{"compound": "SnGeSi₄", "space_group": "#164", "method": "SevenNet-l3i5 (machine-learned potential)", "bulk modulus [GPa]": 73}
{"compound": "GeAsSe", "space_group": "#52", "system": "+0.75% biaxial strain in the (001) plane", "method": "r²SCAN+D3(BJ)", "longest distance from Ge to its first shell of neighbours [Å]": 2.481, "strain normal to the (001) plane [%]": -0.752}
{"compound": "PbZrO3", "space_group": "Pbam", "system": "+1% biaxial strain in the (001) plane", "method": "DFT-HSE06", "mean electron mass [m_e]": 0.37}
{"compound": "In₂AsP", "space_group": "#123", "system": "+0.75% shear strain between [001] and [110]", "method": "MACE-MPA-0 (machine-learned potential)", "energy relative to the unstrained cell [meV/atom]": 0.096, "shear stress [GPa]": 0.183}